DFT results

With r2SCANh+SOC, we obtain for Na3Sr3Zn3BiAs2 (Imm2) an enthalpy of mixing ΔH_mix from the F-43m end members NaSrZnBi and NaSrZnAs of -5.710 meV/atom.